| Formula | Symmetry | Case | Functional | Remark | Configurational energy relative to the ordered R-3 structure containing 67% unlike pairs [meV per atom] |
|---|---|---|---|---|---|
| Sc2InGaO6 | R3 | R3 order with 67% unlike pairs | B3LYP | doubtful: it includes the strain energy of another functional's geometry | -7.668 |